Simulation summary

According to LDA, a gallium substitutional on aluminum (next to 8 Al and 4 W) in Al<sub>5</sub>CoW<sub>2</sub> (P4/mmm) (site fraction 1/20) has a density of states within about 0.4 eV of the Fermi level of 0.531 states/eV per atom, a spin polarisation near the Fermi level of -36.00 %, a net spin moment of the cell of 6.193 μB and a largest spin moment on one atom of 1.159 μB.
According to GGA-PBE, AgMg<sub>3</sub> (Immm) has a density of states within about 0.4 eV of the Fermi level of 0.316 states/eV per atom, a Drude plasma energy (mean over directions) of 6.691 eV and a resistivity times mean free path, ρλ (mean over directions) of 12.65 10⁻¹⁶ Ω m².
At the BLYP level, Ta substituting for W in WReO6 (P4/mmm) (1 in 4) (remark: doubtful) shows a density of states within about 0.4 eV of the Fermi level of 0.159 states/eV per atom.
According to optB86b-vdW, the neutral manganese vacancy (site 2 of 2) in MnSb<sub>2</sub>Se<sub>4</sub> (P-1) (supercell of 28 atoms) (remark: not the ground state) has a density of states within about 0.4 eV of the Fermi level of 0.253 states/eV per atom, a net spin moment of the cell of 13.01 μB and a largest spin moment on one atom of 4.027 μB.